First-principles data

Within HSE06 ΔSCF on r²SCAN geometries, Be on Ga's site next to a vacancy of N in wurtzite GaN (P63mc) (charge +2, atom: N with 1 Be at 1.69 Å and 3 Ga at 1.95 to 1.98 Å, 1.7 Å from the defect) (remark: such values missed their lab check) is found to have a core-level N 1s binding-energy shift (relative to the perfect crystal) of 0.44 eV.